compound; system; functional; remark; result
amorphous In-Zn oxide (In:Zn = 1:1); "Zn atom (neighbours O at 1.93, 1.97 and 2.06 Å; H at 1.70 Å; nearest metal Zn at 2.79 Å; 1.7 Å from the defect) at an O vacancy holding two H (charge +2; as one H on metal and a hydroxyl; the missing O was bonded to 2 In and 2 Zn; nearest metals Zn at 1.9 Å, In at 2.1 Å, Zn at 2.6 Å, In at 3.0 Å and In at 3.6 Å)"; LAK on r2SCAN geometries; "such values missed their lab check; a learned potential made the glass; the sign means little, as η is near 1"; "quadrupole coupling C_Q of ⁶⁷Zn 13.3 MHz; field-gradient asymmetry η 0.93"
amorphous InGaZnO_x (In/Ga/Zn molar ratio 2/1/3); "Zn atom (bonded to 4 O; 3.89 Å from the defect) at an O vacancy (charge +2; the missing O was bonded to 2 Ga and 2 Zn; nearest metals Ga at 2.1 Å, Zn at 2.2 Å, Zn at 2.4 Å, Ga at 2.4 Å and Zn at 3.2 Å)"; LAK on r2SCAN geometries; "such values missed their lab check; a learned potential made the glass"; quadrupole coupling C_Q of ⁶⁷Zn 21.0 MHz
amorphous InGaZnO_x (In/Ga/Zn molar ratio 2/1/2); "Zn atom (bonded to 4 O; 2.91 Å from the defect) at an O vacancy with one H 2.2 Å away (charge -1; as H on metal; the missing O was bonded to 2 In and 1 Zn; the metals nearest to the vacant site are Zn at 1.7 Å, In at 2.0 Å, In at 2.4 Å, Zn at 2.9 Å and Ga at 3.5 Å)"; LAK on r2SCAN geometries; "such values missed their lab check; a learned potential made the glass; metals trap two of the electrons, and in HSE06 such forms are almost never as stable as charge +1; the sign means little, as η is near 1"; quadrupole coupling C_Q of ⁶⁷Zn -14.4 MHz
In-Zn-O in the amorphous phase (In:Zn at. ratio 1:5); "Zn atom (bonded to 4 O; 1.90 Å from the defect) at an O vacancy holding one H (charge +1; as H on metal; the missing O was bonded to 4 Zn; nearest metals Zn at 1.9 Å, Zn at 2.0 Å, Zn at 2.1 Å, Zn at 3.1 Å and Zn at 3.1 Å)"; HSE06 on r2SCAN geometries; "such values missed their lab check; a learned potential made the glass"; quadrupole coupling C_Q of ⁶⁷Zn 17.8 MHz
In-Zn-O in the amorphous phase (In:Zn at. ratio 1:2); "Zn atom (bonded to 4 O; 3.78 Å from the defect) at an O vacancy holding one H (charge -1; as H on metal; the missing O was bonded to 3 In and 2 Zn; nearest metals In at 1.8 Å, Zn at 2.1 Å, In at 2.3 Å, In at 2.8 Å and Zn at 2.9 Å)"; HSE06 on r2SCAN geometries; "such values missed their lab check; a learned potential made the glass; it may ionize in a larger cell; metals trap two of the electrons, and in HSE06 such forms are almost never as stable as charge +1"; quadrupole coupling C_Q of ⁶⁷Zn 36.4 MHz
amorphous In-Ga-Zn oxide (In:Ga:Zn = 1:1:4); "Zn atom (bonded to 4 O; 3.31 Å from the defect) at an O vacancy holding one H (charge -1; as H on metal; the missing O was bonded to 1 In and 2 Zn; nearest metals Zn at 1.6 Å, Zn at 1.8 Å, In at 1.8 Å, Zn at 2.8 Å and In at 2.9 Å)"; LAK on r2SCAN geometries; "such values missed their lab check; a learned potential made the glass; metals trap two of the electrons, and in HSE06 such forms are almost never as stable as charge +1"; quadrupole coupling C_Q of ⁶⁷Zn -23.8 MHz
Ga-Zn-O in the amorphous phase (Ga:Zn at. ratio 1:5); "Zn atom (bonded to 4 O; 2.94 Å from the defect) at interstitial H (charge -1; as a hydroxyl; nearest metals Zn at 2.4 Å, Ga at 2.4 Å, Zn at 2.5 Å, Zn at 2.7 Å and Zn at 2.7 Å)"; LAK on r2SCAN geometries; "such values missed their lab check; a learned potential made the glass; metals trap two of the electrons, and in HSE06 such forms are almost never as stable as charge +1; includes a lasting rearrangement of the glass"; quadrupole coupling C_Q of ⁶⁷Zn 32.4 MHz
In-Zn-O in the amorphous phase (In:Zn at. ratio 1:3); "Zn atom (bonded to 4 O; 3.55 Å from the defect) (the lower in coupling of 2 such) at interstitial H (charge -1; as H on metal; nearest metals Zn at 1.6 Å, In at 1.9 Å, Zn at 2.7 Å, Zn at 3.0 Å and Zn at 3.1 Å)"; r2SCAN; "such values missed their lab check; a learned potential made the glass; usually not the lowest form at this charge"; "quadrupole coupling C_Q of ⁶⁷Zn -16.1 MHz; field-gradient asymmetry η 0.41"
amorphous InGaZnO_x (In/Ga/Zn molar ratio 5/1/6); "Zn atom (bonded to 3 O; to 4 O without the defect; 1.52 Å from the defect) at an O vacancy (charge 0; the missing O was bonded to 4 Zn; nearest metals Zn at 1.5 Å, Zn at 1.6 Å, Zn at 1.7 Å, Zn at 2.9 Å and Zn at 3.2 Å)"; HSE06 on r2SCAN geometries; "such values missed their lab check; a learned potential made the glass; the sign means little, as η is near 1"; quadrupole coupling C_Q of ⁶⁷Zn -9.7 MHz
amorphous InGaZnO_x (In/Ga/Zn molar ratio 1/3/6); "Zn atom (bonded to 4 O; 2.54 Å from the defect) at interstitial H (charge -1; as H on metal; nearest metals In at 1.8 Å, Zn at 1.9 Å, Zn at 2.5 Å, Zn at 3.0 Å and Zn at 3.0 Å)"; r2SCAN; "such values missed their lab check; a learned potential made the glass; usually not the lowest form at this charge"; "quadrupole coupling C_Q of ⁶⁷Zn -19.2 MHz; field-gradient asymmetry η 0.58"
In-Zn-O in the amorphous phase (In:Zn at. ratio 2:1); "Zn atom (bonded to 4 O; 2.39 Å from the defect) at interstitial H (charge -1; as a hydroxyl; nearest metals Zn at 2.4 Å, In at 2.8 Å, In at 2.9 Å, In at 3.0 Å and In at 3.1 Å)"; r2SCAN; "such values missed their lab check; a learned potential made the glass; metals trap two of the electrons, and in HSE06 such forms are almost never as stable as charge +1"; "quadrupole coupling C_Q of ⁶⁷Zn -26.4 MHz; field-gradient asymmetry η 0.68"
amorphous InGaZnO_x (In/Ga/Zn molar ratio 3/1/1); Zn atom (bonded to 4 O at 1.91 to 1.96 Å), pristine structure from quench run 6; LAK on r2SCAN geometries; "such values missed their lab check; a learned potential made the glass"; quadrupole coupling C_Q of ⁶⁷Zn -15.0 MHz
Ga-Zn-O in the amorphous phase (Ga:Zn at. ratio 1:1); "Zn atom (bonded to 4 O and 1 H; to 4 O without the defect; 1.79 Å from the defect) at interstitial H (charge -1; as H on metal; nearest metals Zn at 1.6 Å, Zn at 1.8 Å, Ga at 2.8 Å, Zn at 2.9 Å and Zn at 2.9 Å)"; LAK on r2SCAN geometries; "such values missed their lab check; a learned potential made the glass; usually not the lowest form at this charge"; quadrupole coupling C_Q of ⁶⁷Zn 25.7 MHz
amorphous Ga-Zn oxide (Ga:Zn = 1:2); "Zn atom (with a share of the trapped electrons; neighbours O at 1.95, 1.95 and 2.02 Å; nearest metal Ga at 2.51 Å; 1.42 Å from the defect) at an O vacancy (charge 0; the missing O was bonded to 1 Ga and 3 Zn; nearest metals Zn at 1.4 Å, Ga at 1.7 Å, Zn at 1.9 Å, Zn at 2.4 Å and Zn at 3.4 Å)"; LAK on r2SCAN geometries; "such values missed their lab check; a learned potential made the glass"; "quadrupole coupling C_Q of ⁶⁷Zn 17.6 MHz; field-gradient asymmetry η 0.32"
amorphous Ga-Zn oxide (Ga:Zn = 5:1); "Zn atom (bonded to 4 O and 1 H; to 4 O without the defect; 1.72 Å from the defect) at an O vacancy with one H 2.4 Å away (charge -1; as H on metal; the missing O was bonded to 3 Ga; the metals nearest to the vacant site are Ga at 1.5 Å, Ga at 1.7 Å, Ga at 2.1 Å, Ga at 3.1 Å and Zn at 3.4 Å)"; r2SCAN; "such values missed their lab check; a learned potential made the glass; metals trap two of the electrons"; "quadrupole coupling C_Q of ⁶⁷Zn 17.4 MHz; field-gradient asymmetry η 0.26"
amorphous InGaZnO_x (In/Ga/Zn molar ratio 10/1/1); "Zn atom (bonded to 4 O; 3.92 Å from the defect) at an O vacancy with one H 2.5 Å away (charge -1; as H on metal; the missing O was bonded to 2 In and 1 Ga; the metals nearest to the vacant site are In at 1.4 Å, Ga at 1.6 Å, In at 2.2 Å, In at 3.2 Å and In at 3.5 Å)"; LAK on r2SCAN geometries; "such values missed their lab check; a learned potential made the glass; metals trap two of the electrons, and in HSE06 such forms are almost never as stable as charge +1"; quadrupole coupling C_Q of ⁶⁷Zn 16.8 MHz
amorphous InGaZnO_x (In/Ga/Zn molar ratio 1/1/2); "Zn atom (bonded to 4 O; 3.20 Å from the defect) at an O vacancy (charge +2; the missing O was bonded to 1 In, 1 Ga and 1 Zn; nearest metals In at 2.2 Å, Ga at 2.3 Å, Zn at 2.4 Å, Zn at 3.2 Å and Zn at 3.3 Å)"; r2SCAN; "such values missed their lab check; a learned potential made the glass; the sign means little, as η is near 1"; "quadrupole coupling C_Q of ⁶⁷Zn -31.5 MHz; field-gradient asymmetry η 1"
Ga-Zn-O in the amorphous phase (Ga:Zn at. ratio 2:1); "Zn atom (bonded to 4 O; 3.44 Å from the defect) at interstitial H (charge -1; as H on metal; nearest metals Zn at 1.7 Å, Ga at 1.7 Å, Ga at 2.8 Å, Ga at 3.0 Å and Ga at 3.4 Å)"; LAK on r2SCAN geometries; "such values missed their lab check; a learned potential made the glass; usually not the lowest form at this charge; the sign means little, as η is near 1"; quadrupole coupling C_Q of ⁶⁷Zn 17.9 MHz
non-crystalline InGaZnO4 formed by cooling at 3 kelvin per picosecond; "Zn atom (bonded to 5 O; 2.98 Å from the defect) at interstitial H (charge +1; as a hydroxyl; nearest metals In at 2.6 Å, In at 2.6 Å, In at 2.6 Å, Zn at 2.7 Å and Zn at 3.0 Å)"; LAK on r2SCAN geometries; "such values missed their lab check; a learned potential made the glass"; quadrupole coupling C_Q of ⁶⁷Zn 11.9 MHz
amorphous In-Ga-Zn oxide (In:Ga:Zn = 2:3:1); "Zn atom (bonded to 4 O; 3.07 Å from the defect) at an O vacancy (charge 0; the missing O was bonded to 2 In and 1 Ga; nearest metals Ga at 1.5 Å, In at 1.7 Å, In at 2.5 Å, Ga at 2.8 Å and Zn at 3.1 Å)"; r2SCAN; "such values missed their lab check; a learned potential made the glass"; "quadrupole coupling C_Q of ⁶⁷Zn -21.3 MHz; field-gradient asymmetry η 0.88"
amorphous InGaZnO_x (In/Ga/Zn molar ratio 3/1/2); "Zn atom (bonded to 4 O; 3.24 Å from the defect) at interstitial H (charge +1; as a hydroxyl; nearest metals Zn at 2.4 Å, In at 2.5 Å, Zn at 2.7 Å, In at 2.8 Å and Ga at 2.8 Å)"; LAK on r2SCAN geometries; "such values missed their lab check; a learned potential made the glass"; quadrupole coupling C_Q of ⁶⁷Zn -25.0 MHz